First-principles data

formula  symmetry  theory  result
TiCo4Pt  F-43m  r2SCAN  3d orbital population per Ti atom (occupied states) 3.0; normalized first moment of the occupied Ti 3d projected density of states about E<sub>F</sub> -2.28 eV; 3d orbital population per Co atom (occupied states) 7.7; normalized first moment of the occupied Co 3d projected density of states about E<sub>F</sub> -3.11 eV; 5d orbital population per Pt atom (occupied states) 9.0; normalized first moment of the occupied Pt 5d projected density of states about E<sub>F</sub> -3.92 eV
BaLaF6  P-1  r2SCAN  5p orbital population per Ba atom (occupied states) 5.9; band center ε_5p − E<sub>VBM</sub> of occupied Ba states -8.24 eV; 5d orbital population per La atom (occupied states) 0.9; band center ε_5d − E<sub>VBM</sub> of occupied La states -1.87 eV; 4f orbital population per La atom (occupied states) 0.2; band center ε_4f − E<sub>VBM</sub> of occupied La states -1.09 eV
intermetallic La<sub>6</sub>CoZnIn<sub>2</sub>  R-3, #148  r2SCAN  3d orbital population per Zn atom (occupied states) 9.9; normalized first moment of the occupied Zn 3d projected density of states about E<sub>F</sub> -7.01 eV; 5s orbital population per In atom (occupied states) 1.2; normalized first moment of the occupied In 5s projected density of states about E<sub>F</sub> -5.55 eV; 5p orbital population per In atom (occupied states) 2.2; normalized first moment of the occupied In 5p projected density of states about E<sub>F</sub> -1.51 eV
intermetallic V<sub>4</sub>W<sub>3</sub>Fe  P4/mmm, #123  r2SCAN  3d orbital population per V atom (occupied states) 3.9; normalized first moment of the occupied V 3d projected density of states about E<sub>F</sub> -1.83 eV; 5d orbital population per W atom (occupied states) 5.1; normalized first moment of the occupied W 5d projected density of states about E<sub>F</sub> -2.32 eV; 3d orbital population per Fe atom (occupied states) 6.7; normalized first moment of the occupied Fe 3d projected density of states about E<sub>F</sub> -2.75 eV
intermetallic Ba<sub>2</sub>Pt<sub>3</sub>Sn<sub>5</sub>  Ibam, #72  r2SCAN  5p orbital population per Ba atom (occupied states) 6.0; normalized first moment of the occupied Ba 5p projected density of states about E<sub>F</sub> -13.58 eV; 5d orbital population per Pt atom (occupied states) 9.1; normalized first moment of the occupied Pt 5d projected density of states about E<sub>F</sub> -3.32 eV; 5s orbital population per Sn atom (occupied states) 1.5; normalized first moment of the occupied Sn 5s projected density of states about E<sub>F</sub> -7.40 eV
calcium hafnium iridium germanide (Ca<sub>2</sub>HfIr<sub>4</sub>Ge<sub>3</sub>)  P-4m2, #115  r2SCAN  5d orbital population per Hf atom (occupied states) 3.0; normalized first moment of the occupied Hf 5d projected density of states about E<sub>F</sub> -3.17 eV; 5d orbital population per Ir atom (occupied states) 8.2; normalized first moment of the occupied Ir 5d projected density of states about E<sub>F</sub> -3.05 eV; 4s orbital population per Ge atom (occupied states) 1.4; normalized first moment of the occupied Ge 4s projected density of states about E<sub>F</sub> -9.66 eV
TlMnF4·H2O  C2/c  r²SCAN+U  6s orbital population per Tl atom (occupied states) 1.9; band center ε_6s − E<sub>VBM</sub> of occupied Tl states -2.41 eV; 6p orbital population per Tl atom (occupied states) 0.4; band center ε_6p − E<sub>VBM</sub> of occupied Tl states -3.77 eV; 3d orbital population per Mn atom (occupied states) 4.8; band center ε_3d − E<sub>VBM</sub> of occupied Mn states -3.67 eV
Y2Mn12GaGe11  P6mm  r2SCAN  4p orbital population per Ga atom (occupied states) 2.3; normalized first moment of the occupied Ga 4p projected density of states about E<sub>F</sub> -2.96 eV; 4s orbital population per Ge atom (occupied states) 1.4; normalized first moment of the occupied Ge 4s projected density of states about E<sub>F</sub> -8.93 eV; 4p orbital population per Ge atom (occupied states) 3.0; normalized first moment of the occupied Ge 4p projected density of states about E<sub>F</sub> -3.46 eV
yttrium silver germanide (Y<sub>6</sub>AgGe<sub>2</sub>)  P-62m, #189  r2SCAN  4p orbital population per Ge atom (occupied states) 3.3; normalized first moment of the occupied Ge 4p projected density of states about E<sub>F</sub> -2.08 eV
ScNbNi2Sn2  R3m  r2SCAN  3d orbital population per Sc atom (occupied states) 1.9; band center ε_3d − E<sub>VBM</sub> of occupied Sc states -1.78 eV; 4d orbital population per Nb atom (occupied states) 4.3; band center ε_4d − E<sub>VBM</sub> of occupied Nb states -2.21 eV; 3d orbital population per Ni atom (occupied states) 8.8; band center ε_3d − E<sub>VBM</sub> of occupied Ni states -2.17 eV
intermetallic La<sub>4</sub>In<sub>3</sub>Sn  Pmm2, #25  r2SCAN  5p orbital population per In atom (occupied states) 2.2; normalized first moment of the occupied In 5p projected density of states about E<sub>F</sub> -1.35 eV; 5s orbital population per Sn atom (occupied states) 1.3; normalized first moment of the occupied Sn 5s projected density of states about E<sub>F</sub> -7.21 eV; 5p orbital population per Sn atom (occupied states) 2.9; normalized first moment of the occupied Sn 5p projected density of states about E<sub>F</sub> -1.88 eV
barium rhodium copper antimonide (Ba<sub>2</sub>RhCuSb<sub>2</sub>)  P-6m2, #187  r²SCAN+rVV10  5p orbital population per Ba atom (occupied states) 6.0; normalized first moment of the occupied Ba 5p projected density of states about E<sub>F</sub> -13.51 eV; 4d orbital population per Rh atom (occupied states) 8.6; normalized first moment of the occupied Rh 4d projected density of states about E<sub>F</sub> -1.83 eV; 3d orbital population per Cu atom (occupied states) 9.8; normalized first moment of the occupied Cu 3d projected density of states about E<sub>F</sub> -2.76 eV